Simulation summary

Ba₂PtPdGe₄ (space group Amm2) was studied in MACE-MPA-0 (machine-learned potential) (remark: without LO-TO splitting), where its highest Γ-point phonon frequency equals 172 1/cm. Ag2GeS2Te (space group Cmc21) was studied in DFT-PBEsol, where its formation energy equals -0.2 eV per atom.